| Crystal | Space group | Method | Result |
|---|---|---|---|
| Ca2PaRh2 | C2/c | DFT-r2SCAN | wavelength (dip in reflectance) 530 nm; reflectance (dip in reflectance) 42 % |
| calcium rhodium silicide CaRh3Si7 | R-3c, rhombohedral | DFT-r2SCAN | plasma frequency 2.72 eV; rms Fermi velocity 4.27 ×10⁵ m/s; resistivity times mean free path 29.6 ×10⁻¹⁶ Ω m²; lowest plasma frequency 2.26 eV; highest plasma frequency 2.93 eV; resistivity times mean free path along best axis 25.7 ×10⁻¹⁶ Ω m² |
| intermetallic Sc2TiPt9 | P4/mmm, tetragonal | DFT-r2SCAN | unscreened plasma energy of free electrons 3.95 eV; least unscreened plasma energy over polarisations 3.79 eV; lowest plasmon 11.60 eV; sunlight absorbed by an opaque piece 42 %; daylight through a 10 nm film 10 %; width of hyperbolic range 0.00 eV |
| Y3Pt4Ge4 | Immm | DFT-r2SCAN | volume 18.6 Å³ per atom |